compound & space group & case & functional & remark & result \\
\hline
gallium nitride GaN & - & defect pair of a sulfur dopant on a nitrogen site and a manganese dopant on a gallium site, charge +1, Cs symmetry, local vibrational mode: the 2nd highest of 3, in a phonon gap & DFT (r2SCAN) & its lab check passed, but had no case like this & harmonic isotope shift for ³²S → ³⁴S at the S atom of the defect -8.9 1/cm \\
4H-SiC & P6_3mc & defect pair of antisite carbon on the silicon sublattice and antisite carbon on the silicon sublattice, 4H polytype, charge +1, C1 symmetry, local vibrational mode: the 3rd highest of 5, mostly of atoms other than the defect's C and C, in a phonon gap & DFT (r2SCAN) & its lab check passed, but had no case like this & harmonic vibrational frequency shift on substituting ¹³C for both ¹²C atoms of the defect -0.9 1/cm \\
cubic Y2O3 & Ia-3 & defect pair of a silicon dopant on an yttrium site and a fluorine dopant on an oxygen site, charge -2, C1 symmetry, local vibrational mode: the 2nd highest of 2 found about its light atoms, mainly a stretch of O-Si & DFT (r2SCAN) & its lab check passed, but had no case like this; the structure may be metastable in r2SCAN; may lie within the host's longitudinal optical band & ²⁸Si→³⁰Si isotope shift of the harmonic frequency for the defect's Si atom -2.8 1/cm \\